DFT results

Task: estimate the r2SCAN+rVV10 result for the etch step (*Si)2GeCl2 + HCl(g) → (*Si)GeCl3 + *SiH (HCl breaking the Ge-Si back bond; once the site has reacted with 1 Cl2) on Si0.5Ge0.5(100)-(2×1), with one Cl on each dimer atom (at a site where one Ge atom starts bonded to Cl at 2.14, Cl at 2.24, Si at 2.37, Si at 2.46 Å, 1.22 nm² cell) (remark: not checked against measurements; includes the strain of a crowded layer; one random arrangement of the alloy).
Answer: adsorption energy before reaction (negative if bound) -0.19 eV and reaction energy (from the separated reactants to the product) -0.85 eV

Q: What does r2SCAN+rVV10//rev-vdW-DF2 give for Al(CH₃CH(CH₂)CH₃)2(ads) on Al₃Sc(111) terminated by a mixed Al/Sc layer (remark: the same calculation in rev-vdW-DF2 missed its lab check)?
A: The formation energy (against Al(s), CH4(g) and H2(g)) is 4.38 eV.

Q: What does r²SCAN give for an O atom (bonded to 1 In and 2 Ga; 3.93 Å from the defect) at interstitial H (charge +1; as a hydroxyl; nearest metals Zn at 2.4 Å, Zn at 2.5 Å, In at 2.6 Å, Ga at 2.6 Å and In at 2.7 Å) in amorphous In-Ga-Zn oxide (In:Ga:Zn = 1:3:2) (remark: not checked against measurements; a learned potential made the glass; without the cell's charged background, about 0.2 eV higher per unit of positive charge; with the core hole its sign may differ)?
A: The initial-state O 1s binding-energy shift (relative to its element's mean in the defect-free film) is 0.26 eV and the initial-state O 1s binding-energy shift (relative to the same atom without the defect) is 0.07 eV.

Task: estimate the a collision-limit estimate on ωB97M-V//PBE0-D3(BJ) result for the gas-phase reaction TaEtF4 → TaEtF3 + F (remark: not checked against measurements).
Answer: log10 of an upper bound on the high-pressure rate constant in s⁻¹ (200 °C) -47.2, log10 of an upper bound on the high-pressure rate constant in s⁻¹ (300 °C) -35.9 and log10 of an upper bound on the high-pressure rate constant in s⁻¹ (400 °C) -28.0

Task: estimate the detailed balance with unit sticking on rev-vdW-DF2 result for c-C(CH₂CH₃)CH₂CH₂CH₂CH₂CH/Ru(101̄1) (remark: this method missed its lab check on binding energies).
Answer: log10 of the desorption rate constant in s⁻¹ (200 °C) 0.3, log10 of the desorption rate constant in s⁻¹ (300 °C) 3.4 and log10 of the desorption rate constant in s⁻¹ (400 °C) 5.5

Q: What does HSE06 on r2SCAN geometries give for an O atom (bonded to 1 In and 2 Ga; 3.81 Å from the defect) at interstitial H (charge +1; as a hydroxyl; nearest metals Ga at 2.4 Å, In at 2.5 Å, Ga at 2.5 Å, Zn at 2.6 Å and Ga at 2.9 Å) in non-crystalline In–Ga–Zn oxide with [In]:[Ga]:[Zn] = 2:2:1 (remark: such values missed their lab check; a learned potential made the glass)?
A: The quadrupole coupling C_Q of ¹⁷O is 4.36 MHz.

Q: What does r2SCAN+rVV10 give for the reaction Zn(OCH3)* + F* → Zn vacancy + ZnF(OCH3)(g) at a top Zn atom (originally bonded to 4 F and 1 O) on fluorinated wurtzite ZnO(10-10), with 11.9 F per nm² (1.34 nm² cell) (remark: not checked against measurements; the surface is metastable, as it has a lower form)?
A: The desorption energy of the etch product is 3.16 eV.

Task: estimate the LAK + Boltzmann transport with a constant relaxation time result for AuCu3-type Pt₃Lu (geometry optimized at the r²SCAN level) (remark: the same calculation in r2SCAN missed its lab check on Hall coefficients for a constant mean free path).
Answer: ordinary weak-field Hall coefficient at 295 K (negative if electron-like) 2.41 ×10⁻¹⁰ m³/C

Q: What does r2SCAN + Boltzmann transport with a constant mean free path give for Li2PdIn [F-43m] (r2SCAN structure) (remark: this method missed its lab check; the mean Hall coefficient's sign depends on the scattering that is assumed; the bands' parts of the mean Hall coefficient nearly cancel, so unequal scattering could change even its sign)?
A: The ordinary weak-field Hall coefficient at 295 K (negative if electron-like) is -0.059 ×10⁻¹⁰ m³/C.

Q: What does scalar-relativistic r2SCAN give for the isolated neutral I–Ba diatomic system (unrestricted formalism, lowest electronic state obtained)?
A: The expectation value of S² (0.8 Å apart) is 3.78, the expectation value of S² (0.9 Å apart) is 4.37, the expectation value of S² (1 Å apart) is 3.76, the expectation value of S² (1.1 Å apart) is 3.76, the expectation value of S² (1.2 Å apart) is 0.75 and the expectation value of S² (1.3 Å apart) is 3.76.

Task: estimate the HSE06 result for interstitial C in monoclinic ZrO2 [P21/c] (charge -1, spin 1/2, about C1 symmetry, nucleus: O with 3 Zr at 2.04 to 2.16 Å, 2.67 Å from the atom with the most spin) (remark: this charge is never the stable one).
Answer: principal ¹⁷O hyperfine value (smallest in size) -7.30 MHz, principal ¹⁷O hyperfine value (middle in size) -7.40 MHz, principal ¹⁷O hyperfine value (largest in size) -22.9 MHz and core-polarization part of the isotropic ¹⁷O hyperfine coupling 4.12 MHz

Task: estimate the r2SCAN-D4//PBE0-D3(BJ) result for the gas-phase reaction CHCCHCCCHCHO → CHCCHCCCHCO + H (remark: not checked against measurements).
Answer: reaction enthalpy at 298 K 292.2 kJ/mol

Task: estimate the ωB97M(2) with measured sublimation enthalpies and rev-vdW-DF2's formation energy of the solid result for the reaction 5 AlH3(N(CH3)3)(g) + TiF4(g) → Al3Ti(s) + 2 AlHF2(g) + 5 N(CH3)3(g) + 13/2 H2(g) (remark: the same calculation in ωB97M-V missed its lab check).
Answer: reaction enthalpy at 298 K -0.22 eV

Q: What does HSE06 give for wurtzite AlN alloyed with Mg and Hf at 16.7% and 16.7% of the cation sites, respectively (fully relaxed Al₃₂Mg₈Hf₈N₄₈ supercell, one special quasi-random structure) (remark: this method missed its lab check)?
A: The calculated band gap (counting any defect levels) is 3.5 eV.

Task: estimate the scalar-relativistic r2SCAN result for the isolated neutral Ti–V diatomic system (lowest potential curve found, separated-atom asymptote set to zero) (remark: not checked against measurements).
Answer: interaction energy (0.5 Å apart) 967.9 eV, interaction energy (0.6 Å apart) 530.6 eV and interaction energy (0.7 Å apart) 284.5 eV

Task: estimate the harmonic transition-state theory on optB88-vdW//rev-vdW-DF2 result for the reaction Al(acac)I* → Al(acac)* + I* on Al-terminated θ-CuAl2(001) (acac: acetylacetonate) (remark: the same calculation in rev-vdW-DF2 missed its lab check on barriers; the surface itself rearranges).
Answer: log10 of the forward rate constant in s⁻¹ (200 °C) 5.3, log10 of the forward rate constant in s⁻¹ (300 °C) 6.7, log10 of the forward rate constant in s⁻¹ (400 °C) 7.6 and log10 of the backward rate constant in s⁻¹ (300 °C, per site at unit coverages) 11.8